First-principles data

Crystal, Space group, System, Theory, Remark, Result
gas-phase dissociative electron attachment e⁻ + TaCl(OMe) → TaCl⁻ + OCH3, -, -, ωB97M-V//ωB97X-D3(BJ), not checked against measurements; a ground state's spin is unsure; spin-contaminated, thermochemical reaction threshold ΔE(0 K) 4.23 eV
NiSi2 (nickel disilicide), No. 225, "suspended (110)-oriented film, 3.05 nm in thickness,, 16 atomic layers thick, [1-10] transport at 300 K, states projected onto atom-centered spheres", r2SCAN, -, "ballistic conductance projected onto layer 1 from the top (Ni + Si), normalized to the total 7.2 %; ballistic conductance projected onto layer 2 from the top (Ni + Si), normalized to the total 5.1 %; ballistic conductance projected onto layer 3 from the top (Ni + Si), normalized to the total 4.8 %; ballistic conductance projected onto layer 4 from the top (Ni + Si), normalized to the total 5.6 %; ballistic conductance projected onto layer 5 from the top (Ni + Si), normalized to the total 6.8 %; ballistic conductance projected onto layer 6 from the top (Ni + Si), normalized to the total 6.9 %"
amorphous In-Ga-O with In:Ga = 1:1, -, "In atom (bonded to 6 O; 3.89 Å from the defect) at an O vacancy (charge 0; the missing O was bonded to 1 In and 3 Ga; nearest metals In at 1.5 Å, Ga at 1.6 Å, Ga at 2.7 Å, Ga at 2.7 Å and Ga at 3.1 Å)", HSE06 on r2SCAN geometries, "such values missed their lab check, which had only other elements; a learned potential made the glass; includes a lasting rearrangement of the glass", ¹¹⁵In quadrupolar coupling constant C_Q -192 MHz
Pt_4 cluster on the clean W-terminated WC(0001) surface, -, no reaction with the surface, PBEsol, "the same calculation in r2SCAN+rVV10 missed its lab check; a larger cell may hold a lower, longer shape", energy of the heaped or upright form less the flat-lying form 1.64 eV
reaction [Ni(H2O)6]²⁺ + C7H5N2⁻ ⇌ [Ni(C7H5N2)(H2O)5]⁺ + H2O in aqueous solution, -, "ligand, in any protonation state: benzimidazole", r2SCAN-D4/SMD//B3LYP-D4 with no outer waters, the same calculation in ωB97M-V/SMD missed its lab check; the method's mean absolute error on like measurements is 8.8 log units, common logarithm of the equilibrium binding constant at 25 °C 9.7
zinc-blende GaAs, F-43m, "O on As's site, charge -1, O relaxed off the site", PBEsol, "from a small supercell, whose images affect the defect strongly", O–Ga distance for the 2 nearest Ga atoms among the neighbors of O and of its initial site 1.96 Å; interatomic distance from O to its 3rd nearest Ga among the neighbours of O and of its original site 2.04 Å; 4th shortest O···Ga contact distance among Ga atoms adjacent to O or to its initial position 3.11 Å
HBr/AlN(10-10) (3.2 molecules nm⁻² adsorbed on the clean surface), -, 0.93 nm² supercell, r2SCAN+rVV10, from a provisional projection, average Br–Al ICOHP of added Br bonded to 1 Al -6.47 eV; average covalent bond order ICOBI between Br and Al for newly added Br bonded to 1 Al 0.83
the reactant complex of the gas-phase oxidative addition Ru(tmm)(CO)2 + SiH2Cl2 → Ru(SiH2Cl)(tmm)Cl(CO)2, -, singlet; tmm: trimethylenemethane, PW6B95-D3(BJ)//ωB97X-D3(BJ), not checked against measurements, H − H(separated reactants) at 298 K -120.6 kJ/mol
the reaction SiO* → O* + Si* on Al-terminated θ-CuAl2(001), -, -, harmonic transition-state theory on RPBE//rev-vdW-DF2, -, log10(kf/s⁻¹) at 200 °C 8.2; log10(kf/s⁻¹) at 300 °C 9.0; log10(kf/s⁻¹) at 400 °C 9.6; base-10 logarithm of the per-site reverse rate constant in s⁻¹ at 300 °C and unit coverages -2.1; log10 of the reactive sticking coefficient at 300 °C 0.0
CHCHCCH on the (111) surface of copper, -, -, rev-vdW-DF2, -, total net Bader charge summed over the adsorbate atoms -0.92 e; adsorption-induced work function change at a coverage of one adsorbate per 0.9 nm² -0.65 eV; upper end of the adsorbate's harmonic vibrational spectrum 2982 1/cm
Ti2N, P42/mnm, interstitial Ge, PBEsol on r2SCAN geometries, "not checked against measurements; a lower, disordered structure isn't counted; it pushes an atom of N off its site", heat of solution of Ge from bulk germanium 3.35 eV
amorphous 2:2:1 indium-gallium-zinc oxide, -, "In atom (bonded to 6 O at 2.14 to 2.37 Å), no defects, quench #7", HSE06 on r2SCAN geometries, "such values missed their lab check, which had only other elements; a learned potential made the glass", ¹¹⁵In quadrupolar coupling constant C_Q -141 MHz
clean Ru(0001) vs. amorphous SiO2 with 4.1 OH/nm², -, "initial uptake of (diisopropylamino)silane after the inhibitor aniline (100 Pa; a full layer wherever it stays), precursor pressure at the surface 10 Pa", transition-state theory on optB88-vdW//r2SCAN+rVV10 (no better than guessing on published processes), "r2SCAN+rVV10 missed its lab check on sticking probabilities; first steps on ideal surfaces, not a film's selectivity; one patch of a glass that a learned potential made; the reference surface relaxed to a lower form; the slab has a lower form; this approach missed its lab check on selectivity; uptake on Ru(0001) may be too high", log10[uptake rate on Ru(0001) / uptake rate on SiO2] at 150 °C 0.0; log10[uptake rate on Ru(0001) / uptake rate on SiO2] at 250 °C 0.0; log10[uptake rate on Ru(0001) / uptake rate on SiO2] at 350 °C 0.1
amorphous 1:1:2 indium-gallium-zinc oxide, -, "In atom (bonded to 5 O; 3.68 Å from the defect) at interstitial H (charge -1; as H on metal; nearest metals Zn at 1.7 Å, In at 1.9 Å, Zn at 3.2 Å, Ga at 3.3 Å and Ga at 3.3 Å)", HSE06 on r2SCAN geometries, "such values missed their lab check, which had only other elements; a learned potential made the glass; usually not the lowest form at this charge", ¹¹⁵In quadrupolar coupling constant C_Q -92 MHz
the reaction Ru(EtCp)(dmpd)* → Ru(EtCp)* + dmpd* on Ru(10-15), -, "dmpd: 2,4-dimethylpentadienyl", RPBE//rev-vdW-DF2, "the barrier may be far too high, as the path may not begin at the reactant's lowest pose", transition-state energy relative to the adsorbed reactant 0.77 eV; ETS − E(gas-phase reactant) -0.77 eV
Mo (molybdenum), No. 229, "random substitution of molybdenum by silicon, c = 3.0/100 per lattice site", PBEsol, -, typical Si–Si nearest-neighbor distance 5.27 Å; typical nearest-neighbor distance from Si to Mo 2.69 Å; typical Mo–Mo nearest-neighbor distance 2.68 Å